Simulation summary

According to r2SCAN meta-GGA, Rh₄ULi₃ (space group P4/mmm) has a net magnetic moment μ of 0.00 Bohr magnetons per atom.